DFT results

Q: What does PBEsol give for rhombohedral YCrF$_6$ (R$\bar{3}$) ((0001)-plane biaxial strain: -1.5%)?
A: The volume is 16 Å³ per atom.

Task: estimate the HSE06 result for InBiOTe (Cmme) (at 1.5 GPa).
Answer: volume 24 Å³ per atom